LiZn2InSe4 in I-4 was studied in the Wannier-Mott model (on r2SCAN's masses and permittivity), where its theoretical excitonic binding energy entering the optical bandgap equals 0.04 eV.

ordered RbAlSe<sub>1.5</sub>S<sub>0.5</sub> in P1 was studied in the Wannier-Mott model (on r2SCAN's masses and permittivity), where its theoretical excitonic binding energy entering the optical bandgap equals 0.27 eV.

Within the Wannier-Mott model (on r2SCAN's masses and permittivity), LaY<sub>4</sub>N<sub>5</sub> in R-3m (remark: by the Wannier-Mott model) is found to have a theoretical excitonic binding energy entering the optical bandgap of 0.02 eV.

Lu3SeSF5 in R3m was studied in the Wannier-Mott model (on r2SCAN's masses and permittivity), where its theoretical excitonic binding energy entering the optical bandgap equals 0.17 eV.

Within the Wannier-Mott model (on r2SCAN's masses and permittivity), cubic CsSnCl3 in Pm-3m (remark: by the Wannier-Mott model) is found to have a theoretical excitonic binding energy entering the optical bandgap of 0.03 eV.

cubic perovskite CsSnBr<sub>3</sub> was studied in the Wannier-Mott model (on r2SCAN's masses and permittivity), where its theoretical excitonic binding energy entering the optical bandgap equals 0.01 eV.

Th<sub>3</sub>O<sub>4</sub>S<sub>2</sub> in I4/mmm was studied in the Wannier-Mott model (on r2SCAN's masses and permittivity) (remark: by the Wannier-Mott model), where its theoretical excitonic binding energy entering the optical bandgap equals 0.11 eV.

Within the Wannier-Mott model (on r2SCAN's masses and permittivity), LaNb<sub>3</sub>O<sub>6</sub> in P-62m (remark: by the Wannier-Mott model) is found to have a theoretical excitonic binding energy entering the optical bandgap of 0.10 eV.